At the r2SCAN ΔSCF on r2SCAN+rVV10 geometries level, a Te atom (bonded to 2 C) of gaseous bis(tert-butyl)tellurium (Te(tBu)2) (free gas-phase molecule) (remark: its lab check passed, but lacked some of these elements) shows a core-level Te 3d5/2 binding-energy shift (relative to Te bonded to 2 C in gaseous TeEt2) of -0.59 eV, an initial-state part of the Te 3d5/2 shift (relative to Te bonded to 2 C in gaseous TeEt2) of -0.22 eV and a final-state (screening) part of the Te 3d5/2 shift (relative to Te bonded to 2 C in gaseous TeEt2) of -0.37 eV.